rearranged form of fluorinated β-Ga2O3(010), with terminal F and bridging F, after replacing 0.7 O per nm² by 2 F each, 1.37 nm² cell by r²SCAN+rVV10 (remark: from a provisional projection) => mean ICOHP of the intact back bonds to F, O before the modification (surface Ga bonded to 1 F of the added atoms) -4.69 eV, mean ICOHP of the intact back bonds to F, O after the modification (surface Ga bonded to 1 F of the added atoms) -4.49 eV